Calculated properties

| compound | space group | system | functional | remark | result |
|---|---|---|---|---|---|
| the aqueous equilibrium [Ga(CH3N5)(OH)(H2O)4]²⁺ ⇌ [Ga(CH3N5)(OH)2(H2O)3]⁺ + H⁺ | - | ligand, in any protonation state: 5-aminotetrazolate | PBE0-D3(BJ)/SMD//B3LYP-D4 with no outer waters and a literature proton hydration energy | the same calculation in ωB97M-V/SMD missed its lab check; the method's mean absolute error on like measurements is 4.1 log units | pK_a at 25 °C 3.8 |
| amorphous In-Ga oxide (In:Ga = 1:1) | - | O atom (bonded to 2 In; 3.77 Å from the defect) at an O vacancy holding one H (charge -1; as H on metal; the missing O was bonded to 3 In; nearest metals In at 1.6 Å, In at 2.1 Å, Ga at 3.1 Å, In at 3.5 Å and In at 3.6 Å) | LAK on r2SCAN geometries | such values missed their lab check; a learned potential made the glass; it may ionize in a larger cell; metals trap two of the electrons, and in HSE06 such forms are almost never as stable as charge +1 | ¹⁷O quadrupole coupling constant (C_Q) 5.10 MHz |
| a-InGaZnO4 with OH coverage of 6.9 nm⁻² | - | Cl atom (in Cl3HOTa; bonded to Ta) of the adsorbed product of the step O-TaCl4* + H2O → O-TaCl3(OH)* + HCl (earlier: TaCl5 binds at O-H and loses Cl as HCl), coverage 0.86 per nm² | PBEsol ΔSCF on r2SCAN+rVV10 geometries | its lab check passed, but had no case like this; one small patch, and a learned potential made the glass; the surface is metastable, as it has a lower form; the product may have lower forms | EB(Cl 2p3/2) (adsorbate-free surface E_vac = 0, calibrated to one experimental line) 203.97 eV |
| monoclinic HfO2(010) between TiN(001) electrodes with 7.5 more O per nm² | - | O atom (bonded to 2 Ti at 1.73 to 2.19 Å and 1 Hf at 2.10 Å; 3.0 Å from the defect's centre; 2.1 Å into the monoclinic HfO2(010) from the electrode's outer plane) at Al on Hf's site (3.4 Å into the monoclinic HfO2(010) from the electrode's outer plane) in a stack | r2SCAN ΔSCF | atoms' shifts narrowly missed their lab check; one small model of the interface | defect-induced shift in the O 1s binding energy of the same atom 0.04 eV |
| methylated a-SiO2 (SiOCH model) with 2.8 Si-CH3 and 1.4 OH per nm² | - | SiH4 adsorbed, 1.45 nm² cell | r2SCAN+rVV10 | not checked against measurements; one patch of a glass that a learned potential made; the slab may have a lower form | adsorption energy of the intact molecule, negative when bound -0.28 eV |
| monoclinic Ga2O3 | - | Sn_Ga, octahedral Ga site, charge +1, no free-carrier scattering, 1e20 defects/cm³, axes b < c < a | HSE06 (partly with r2SCAN force constants) + T-matrix and Boltzmann transport | the same calculation in r2SCAN missed its lab check on dopants that give free carriers; the defect's scattering is probably a little low | lattice thermal conductivity along the a axis at 300 K 11.7 W/(m·K); κL along b at 300 K 18.8 W/(m·K); κph (⊥ ab, T = 300 K) 15.8 W/(m·K) |
| bulk SiGe (F-43m) in which P substitutes for 6.25% of the Si (N_P = 1.5×10²¹ cm⁻³) | - | ordered alloy, periodic array of neutral dopants, at the undoped r2SCAN lattice, no spin-orbit coupling | DFT (r2SCAN) | not checked against measurements | ΔEV on doping (host-core aligned) -0.105 eV; VBM spectral weight 97 %; fraction of the valence band edge state on phosphorus 2.8 %; dopant-induced CB edge shift (host-core reference) -0.099 eV; CBM spectral weight 96 %; proportion of the CBM wavefunction residing on P 7.2 % |
| ordered Ge0.25Si0.75 | P-4m2, #115 | W_i, an ordered alloy | DFT (r2SCAN) | may be far off, from a poor partition | QTAIM charge of the W atom with the defect in the 0 charge state 0.07 e |